First-principles data

## vacuum-separated ZrO2 (010) slab containing 6 cation planes and constructed from the antipolar orthorhombic structure (space group Pbca), orientation given in the axes of a 10.1 × 5.3 × 5.1 Å cell, both faces clean
r²SCAN+rVV10 results
remark: not checked against measurements
mean bond length in cation plane 1 from each surface, averaged over both sides: 2.061 Å
mean bond length in cation plane 2 from each surface, averaged over both sides: 2.141 Å
mean bond length in cation plane 3 from each surface, averaged over both sides: 2.149 Å

## a free-standing (111) film of 5 cation layers cut from polar orthorhombic (Pca21) HfO2, polar axis c, at -3% biaxial strain, with 1 × (OH⁻ added on the positive face and H⁺ added on the negative face) per 42 Å² cell
r²SCAN+rVV10 results
remark: not checked against measurements
average bond length d_avg in cation layer 1 counted from the face on the positive side of the polarization: 2.114 Å
average bond length d_avg in cation layer 2 counted from the face on the positive side of the polarization: 2.109 Å
average bond length d_avg in cation layer 3 counted from the face on the positive side of the polarization: 2.108 Å
average bond length d_avg in cation layer 4 counted from the face on the positive side of the polarization: 2.107 Å
average bond length d_avg in cation layer 5 counted from the face on the positive side of the polarization: 2.088 Å

## a free-standing (001) film of 2 cation layers cut from tetragonal (P42/nmc) Hf0.5Zr0.5O2, indexed on a 3.6 × 3.6 × 5.2 Å cell, Hf and Zr in alternate planes, bare, held to its symmetry
r²SCAN+rVV10 results
remark: not checked against measurements; keeps its phase only while its symmetry is held
mean bond length in cation plane 1 from each surface, averaged over both sides: 2.028 Å